First-principles data

r2SCAN run on La2PdPtGa2N2 (space group P21/m), 2 + 2 superlattice finished: mass per unit volume = 8.792 g/cm3, average nearest-neighbor distance = 2.179 Å, cell length a = 7.908 Å, unit cell dimension b = 3.958 Å, c lattice constant = 9.011 Å, angle between the a and c axes of the conventional cell = 90.06 deg
PBEsol run on Ir₂FeCr (space group Pmm2), SL with (m, n) = (1, 1) finished: average distance between Fe and its 12 nearest neighbours = 2.583 Å
r2SCAN run on TaN (space group P63/mmc) finished: density of states within about 0.4 eV of the Fermi energy = 0.161 states/eV per atom
PBEsol run on BaSrZr2As4 (space group P-6m2), 1 + 1 superlattice finished: formation energy = -1.15 eV atom⁻¹
PBEsol run on NiIr₃La₂As₄ (space group P4̄m2) finished: density of states within about 0.4 eV of the Fermi energy = 0.604 states/eV per atom
MS0 run on In₂NaKAs₂ (space group P2₁/m), SL with (m, n) = (2, 2) finished: effective mass of electrons = 0.14 mₑ
r2SCAN run on PbZrCaBaO₆ (space group C2/m), SL with (m, n) = (2, 2) finished: formation energy = -2.77 eV atom⁻¹
r2SCAN+rVV10 run on WZrSe₄ (space group R3m), SL with (m, n) = (2, 2) finished: bulk modulus B = 44 GPa
HSE06 run on ZnHf₂ (space group I4/mmm) finished: calculated band gap E_g = 0.00 eV
LAK run on TiHfZr₂Si₄ (space group P2₁), SL with (m, n) = (2, 2) finished: density of states within about 0.4 eV of the Fermi energy = 0.298 states/eV per atom
SevenNet-0 (machine-learned potential) run on MgTiIrZn (space group F-43m) finished: volume per atom = 15.6 Å³/atom
CHGNet 0.3.0 (machine-learned potential) run on ZrTiO₄ (zirconium titanate) (space group Pmma), SL with (m, n) = (2, 2) finished: volume per atom = 13.3 Å³/atom
PET-MAD-S 1.6 (machine-learned potential) run on Bi₂Pt₄CaBaSb₂ (space group P2₁/m), SL with (m, n) = (2, 2) finished: formation energy = -0.76 eV atom⁻¹
r2SCAN run on SrCaO2 (space group R-3m), 2 + 2 superlattice finished: bulk modulus B = 103 GPa
PBEsol run on NiCoPt₄ (space group P4/nmm), SL with (m, n) = (2, 2) finished: formation energy = -0.08 eV atom⁻¹
AM05 run on NiAgIn4 (space group P4/mbm), 2 + 2 superlattice finished: volume per atom = 19.9 Å³/atom